formula	space group	case	method	remark	result
Ba₂YInSe₅ (barium yttrium indium selenide)	Cmc2₁	-	r2SCAN + spin-orbit coupling	-	S (undoped, 900 K) -614 μV K⁻¹
beryllium diphosphide	C2/c	-	r2SCAN	-	average linear thermal expansion coefficient at 100 K 0.7 ppm/K; average linear thermal expansion coefficient at 200 K 3.2 ppm/K; average linear thermal expansion coefficient at 300 K 5.1 ppm/K; average linear thermal expansion coefficient at 400 K 6.2 ppm/K; average linear thermal expansion coefficient at 500 K 6.8 ppm/K; average linear thermal expansion coefficient at 700 K 7.4 ppm/K
rock-salt yttrium(III) nitride	Fm3̄m	-	r2SCAN	without LO-TO splitting	maximum zone-center phonon frequency (no LO-TO splitting) 192 cm^-1
CsLuS2	R-3m	-	r2SCAN+rVV10	-	Cs phonon band center 68 cm^-1; Lu phonon band center 103 cm^-1; S phonon band center 227 cm^-1
MgZrCl6	P-31c	-	r2SCAN+rVV10	-	Mg phonon band center 238 cm^-1; Zr phonon band center 175 cm^-1; Cl phonon band center 179 cm^-1
Ca3SbAs	Pmmn	holes	HSE06 + spin-orbit coupling	-	600 K Seebeck coefficient when doped to 1e+18 carriers per cubic centimeter 540 μV K⁻¹; 600 K Seebeck coefficient when doped to 1e+19 carriers per cubic centimeter 344 μV K⁻¹; 600 K Seebeck coefficient when doped to 1e+20 carriers per cubic centimeter 164 μV K⁻¹; 600 K Seebeck coefficient when doped to 1e+21 carriers per cubic centimeter 48 μV K⁻¹
Mg-Pd-Sn compound MgPd₂Sn	Fm3̄m	-	r2SCAN	-	wavenumber of the most intense Raman band 96 cm^-1
YAlGeO5	Pbam	-	r2SCAN	-	phonon cut-off frequency ν_max 885 cm^-1; centroid of the phonon DOS 426 cm^-1; Debye temperature from the first moment of the phonon density of states 817 K; largest frequency gap in the phonon band structure 0 cm^-1; vibrational zero-point energy 79.2 meV/atom; constant-volume specific heat (Cv, 298 K) 0.521 J g⁻¹ K⁻¹
K₂Zr(BO₃)₂	R3̄m	-	r2SCAN	-	avg. on-site spring constant k of K 51 N/m; avg. on-site spring constant k of Zr 388 N/m; avg. on-site spring constant k of B 604 N/m; avg. on-site spring constant k of O 313 N/m
ZnMoN2	P63mc	-	r2SCAN	-	rms displacement of Zn along c at 298 K 0.050 Å; rms displacement of Zn perpendicular to c at 298 K 0.092 Å; rms displacement of Mo along c at 298 K 0.042 Å; rms displacement of Mo perpendicular to c at 298 K 0.043 Å; rms displacement of N along c at 298 K 0.056 Å; rms displacement of N perpendicular to c at 298 K 0.061 Å
Ca₅SnSe₆ (calcium tin selenide)	C2/m	T = 300 K	r2SCAN+rVV10	-	lattice thermal conductivity κL of an individual 100 nm crystallite along the a axis 3.1 W/(m K); phonon thermal conductivity in the b direction inside one 100 nm grain 2.7 W/(m K); lattice thermal conductivity κL of an individual 100 nm crystallite along the c axis 3.1 W/(m K)
Sr2Cu(BO3)2	P21/c	-	r2SCAN	without LO-TO splitting	maximum zone-center phonon frequency (no LO-TO splitting) 1321 cm^-1
Cd2Sn2Sb3P	C2	at 600 K	r2SCAN+rVV10	-	cubic anharmonic force as a percentage of the harmonic force at classical thermal displacements 27; percentage contribution of four-phonon processes to the scattering of heat-carrying phonons 25; percentage contribution of tunneling to thermal conductivity 5
barium rhenium hydride	P6₃/mmc	-	r2SCAN	-	phonon cut-off frequency ν_max 2130 cm^-1; centroid of the phonon DOS 969 cm^-1; Debye temperature from the first moment of the phonon density of states 1859 K; largest frequency gap in the phonon band structure 757 cm^-1; vibrational zero-point energy 180.3 meV/atom; constant-volume specific heat (Cv, 298 K) 0.332 J g⁻¹ K⁻¹
cadmium selenochromite spinel	-	T = 600 K	r2SCAN	-	frequency at 50% cumulative lattice thermal conductivity for 100 nm grains 49 cm^-1; frequency at 90% cumulative lattice thermal conductivity for 100 nm grains 128 cm^-1
GeTa₂O₆	Cc	-	r2SCAN	signs depend on the cell's orientation	piezo coefficient d31 0.8 pC/N; piezo coefficient d32 -0.1 pC/N; piezo coefficient d33 3.3 pC/N; piezo coefficient d35 6.6 pC/N
praseodymium orthoaluminate	R3̄c	-	r2SCAN	-	αe 2.26; e⁻ polaron binding energy 165 meV; polaronic electron mass 1.1 mₑ; mean longitudinal optical phonon energy 71 meV
HfGeO4	I41/a	electrons	HSE06 + spin-orbit coupling	-	300 K Seebeck coefficient when doped to 1e+18 carriers per cubic centimeter -604 μV K⁻¹; 300 K Seebeck coefficient when doped to 1e+19 carriers per cubic centimeter -406 μV K⁻¹; 300 K Seebeck coefficient when doped to 1e+20 carriers per cubic centimeter -216 μV K⁻¹; 300 K Seebeck coefficient when doped to 1e+21 carriers per cubic centimeter -74 μV K⁻¹
calcium titanosilicate	C2/c	T = 300 K	r2SCAN	-	frequency below which phonons contribute 50% of κL 133 cm^-1; frequency below which phonons contribute 90% of κL 437 cm^-1
Ge₄SiS₆	Cc	free holes	r2SCAN + spin-orbit coupling	-	300 K Seebeck coefficient when doped to 1e+18 carriers per cubic centimeter 584 μV K⁻¹; 300 K Seebeck coefficient when doped to 1e+19 carriers per cubic centimeter 387 μV K⁻¹; 300 K Seebeck coefficient when doped to 1e+20 carriers per cubic centimeter 202 μV K⁻¹; 300 K Seebeck coefficient when doped to 1e+21 carriers per cubic centimeter 53 μV K⁻¹
lanthanum indium oxide	P6₃/mmc	conduction-band electrons	HSE06 + spin-orbit coupling	-	900 K Seebeck coefficient when doped to 1e+18 carriers per cubic centimeter -520 μV K⁻¹; 900 K Seebeck coefficient when doped to 1e+19 carriers per cubic centimeter -324 μV K⁻¹; 900 K Seebeck coefficient when doped to 1e+20 carriers per cubic centimeter -144 μV K⁻¹
lutetium disilicate	P2₁/c	T = 600 K	r2SCAN	-	κL,a 3.4 W/(m K); phonon thermal conductivity along b 3.1 W/(m K); lattice thermal conductivity along [001] 3.5 W/(m K)
baddeleyite-type hafnium(IV) oxide	-	conduction-band electrons	HSE06 + spin-orbit coupling	-	peak τ-scaled power factor σS²/τ at 300 K 6.5 ×10¹⁰ W/(m K² s); peak τ-scaled power factor σS²/τ at 600 K 19 ×10¹⁰ W/(m K² s); peak τ-scaled power factor σS²/τ at 900 K 33 ×10¹⁰ W/(m K² s)
rhodium bromide	C2/m	T = 600 K	r2SCAN+rVV10	-	frequency at 50% cumulative lattice thermal conductivity for 100 nm grains 45 cm^-1; frequency at 90% cumulative lattice thermal conductivity for 100 nm grains 106 cm^-1